Q: What does r2SCAN+rVV10 give for bis(ethylcyclopentadienyl)ruthenium adsorbed on a full inhibitor layer of acetic acid (bound by AcOH + OH* → C2H3O2* + H2O; 4.1 per nm²), less one molecule per cell, on amorphous TiO2 with 4.1 OH per 100 Å² of surface (1.46 nm² surface unit cell) (remark: one patch of a glass that a learned potential made)?
A: The d(Ru_ads–H_surf), shortest is 2.69 Å, the height of the precursor Ru atom above the topmost heavy atom of the undisturbed layer is 1.7 Å and the Q_Bader(adsorbate) is 0.06 e.